Zr2Zn2Al (Cmmm) by r2SCAN meta-GGA → shear modulus 70 GPa, Young's modulus 174 GPa
Ca3Ag2Zn2P4 (P-3m1) by r2SCAN meta-GGA → net moment 0.00 μB per atom
KHo2CuSe4 (Cmcm), (130) surface by r2SCAN+rVV10 → surface energy 0.59 J/m²
Ca6TaO8 (Fm-3m) by r2SCAN meta-GGA (remark: the magnetic order is undecided) → net moment 0.02 μB per atom
(100) LiMg6GaO8 surface (P4/mmm) by r2SCAN meta-GGA → surface energy 0.97 J/m²
Zn4Se3S (I-42m) by HSE06 hybrid DFT → calculated band gap 2.53 eV
(010) barium zinc fluoride surface (Cmc2_1) by HSE06, as a correction to r2SCAN+rVV10 → ionisation energy by HSE06 9.03 eV, electron affinity by HSE06 1.87 eV
CsCdBi (P4/nmm) by r2SCAN+rVV10 → volume 37.9 Å³ per atom
GaSiSe (R-3m) by HSE06 hybrid DFT → calculated band gap 1.66 eV
(001) Hf3Pd3Al2 surface (C2/m) by r2SCAN meta-GGA → work function 4.33 eV
LiIr2Zn4 (I4/mmm) by r2SCAN meta-GGA → density 10.46 g/cm³, energy above competing phases 20 meV/atom, cohesive energy 3.42 eV/atom, states at Fermi level 0.25 per eV per atom
beta-mercury(II) chromate by HSE06 hybrid DFT → calculated band gap 2.73 eV